Task: estimate the MACE-MPA-0 (machine-learned potential) result for SrYGa4 [I-4m2].
Answer: lowest optical phonon frequency at Γ (imaginary shown as negative) 55.79 1/cm

Task: estimate the vdW-DF result for the (110) surface of CaNiGa2 [Cmcm] (7.4 Å film).
Answer: WF 3.69 eV